Simulation summary

ordered NiGe0.25Si0.75 (space group Amm2, orthorhombic), Al_Si (6-fold site), 16.7% Al by SCAN => density of states within about 0.4 eV of the Fermi energy 0.217 states/eV per atom
NbRu2Al (space group Fm-3m) by r²SCAN => density of states within about 0.4 eV of the Fermi energy 0.072 states/eV per atom
Li2Fe2PAs (space group P4mm), C substituting for P, 1 in 4 by PBE => density of states within about 0.4 eV of the Fermi energy 0.514 states/eV per atom, spin polarization near E_F -28.02 %, total spin magnetic moment of the cell 2.924 μB, maximum atom-resolved spin moment 0.928 μB
GeC3Si12 (space group Pm, monoclinic) by PBEsol => density of states within about 0.4 eV of the Fermi energy 0.133 states/eV per atom, energy relative to the composition-weighted average of GeSi3 and CSi3 in their R3m forms 69.82 meV per atom
Lu2Co3Ru3B4 (space group Cmmm, orthorhombic) by r²SCAN => density of states within about 0.4 eV of the Fermi energy 0.441 states/eV per atom
delta-WN by PBE => density of states within about 0.4 eV of the Fermi energy 0.530 states/eV per atom
ordered Sn0.4Ge0.6 (space group Cm, monoclinic), In_Ge (site 6 of 6), 1 in 18 by r²SCAN => density of states within about 0.4 eV of the Fermi energy 0.120 states/eV per atom
W2Mo3Si3 (space group C2/c, monoclinic) by PBEsol => density of states within about 0.4 eV of the Fermi energy 0.587 states/eV per atom
WC-type TaC (space group P-6m2, hexagonal), neutral H_i, 36-atom cell by PBE => density of states within about 0.4 eV of the Fermi energy 0.660 states/eV per atom
theta-CuGa2 (space group P4/mmm, tetragonal) by LDA => density of states within about 0.4 eV of the Fermi energy 0.255 states/eV per atom
Ta2W2Ge3Si5 (space group Pm, monoclinic) by rSCAN => density of states within about 0.4 eV of the Fermi energy 0.242 states/eV per atom
Cu3Co3S4Se2 (space group P3m1), Zn substituting for Co (site 2 of 3), 1 in 9 by PBE => density of states within about 0.4 eV of the Fermi energy 0.676 states/eV per atom, spin polarization near E_F -9.30 %, total spin magnetic moment of the cell 4.289 μB, maximum atom-resolved spin moment 0.925 μB
Hf3Cu4Ge2 (space group P-62m, hexagonal) by LDA => density of states within about 0.4 eV of the Fermi energy 0.325 states/eV per atom
TiRu2Al (space group P4/mmm, tetragonal), neutral Ru_Al, 32-atom cell by PBEsol (remark: doubtful: the average over energy may be far from the value at the Fermi level itself, and can even change the other way) => density of states within about 0.4 eV of the Fermi energy 0.564 states/eV per atom
ordered W0.5Mo0.5N (space group P3m1, trigonal), neutral V_N (site 4 of 4), under -2% of biaxial strain in the (0001) plane, 32-atom cell by PBE => density of states within about 0.4 eV of the Fermi energy 0.379 states/eV per atom
TiMoS2Se2 (space group P-6m2, hexagonal), neutral Se_S, 24-atom cell by PBE+D3(BJ) => density of states within about 0.4 eV of the Fermi energy 0.365 states/eV per atom